{"formula": "AlGeO₃ (101̄0) surface", "sg": "P3̄1m", "case": "16.8-Å-thick slab", "xc": "HSE06", "EA [eV]": 2.77}
{"formula": "ordered Mg₀.₂₅Cd₀.₃₇₅Hg₀.₃₇₅Se₀.₂₅Te₀.₇₅", "sg": "P1", "xc": "HSE06", "computed VBM–CBM gap [eV]": 0.96}
{"formula": "C₂N₂Ti₃V (010) surface", "sg": "Cm", "case": "7.4-Å-thick slab", "xc": "HISS", "remark": "doubtful: it includes the strain energy of another functional's geometry", "surface energy σ [J/m²]": 3.27}
{"formula": "Nb₂PtSi₂", "sg": "P4/mbm", "case": "neutral Si vacancy, supercell size: 30 atoms", "xc": "r2SCAN", "N(E) within ~0.4 eV of EF [states/eV per atom]": 0.528}
{"formula": "Sc8RuCu2", "sg": "C2/m", "case": "(110) surface, 8.9 Å film", "xc": "PBEsol", "surface energy σ [J/m²]": 1.57}
{"formula": "SScSe (100) surface", "sg": "P2₁", "case": "14.7-Å-thick slab", "xc": "PBEsol", "remark": "doubtful: the cells may differ in a second way, such as a distortion that only some of them made, so their differences needn't come from the stated change", "ionization energy [eV]": 4.61}
{"formula": "AgSc₂Zr₂", "sg": "I4/mmm", "case": "neutral Zr vacancy, supercell size: 25 atoms", "xc": "HSE12s", "N(E) within ~0.4 eV of EF [states/eV per atom]": 0.975}
{"formula": "Cu₂Pd₂Sn (010) surface", "sg": "C2/m", "case": "8.0-Å-thick slab", "xc": "PBEsol", "work function φ [eV]": 4.75}
{"formula": "Ir₅MgSc₆", "sg": "C2/m", "xc": "PBEsol", "N(E) within ~0.4 eV of EF [states/eV per atom]": 0.367}
{"formula": "BNi₂ (311) surface", "sg": "Fm3̄m", "case": "8.7-Å-thick slab", "xc": "OFR2", "N(E) within ~0.2 eV of EF [states/eV per atom]": 0.431}
{"formula": "Ru2Co3", "case": "(100) film, about 11 Å thick ({211} on the underlying cubic axes), with Ag for the outermost Ru", "xc": "HSE06", "computed VBM–CBM gap [eV]": 0.00}
{"formula": "In₂S (101̄0) surface", "sg": "P31m", "case": "11.4-Å-thick slab", "xc": "r2SCAN", "EA [eV]": 4.12}
{"formula": "FePtSc₂ (110) surface", "sg": "P4/mmm", "case": "6.7-Å-thick slab", "xc": "HSE06", "magnetic moment per atom [μB/atom]": 0.40}
{"formula": "CHf₈N₇", "sg": "P2/m", "case": "neutral N vacancy (site 3 of 5), supercell size: 32 atoms", "xc": "OFR2", "N(E) within ~0.4 eV of EF [states/eV per atom]": 0.260}
{"formula": "AgCuS", "sg": "Pnma", "case": "(100) surface, 4.0 Å film", "xc": "PBEsol", "EA [eV]": 3.30}
{"formula": "AlLuSi", "sg": "Cmcm", "xc": "HISS+SOC", "N(E) within ~0.2 eV of EF [states/eV per atom]": 0.218}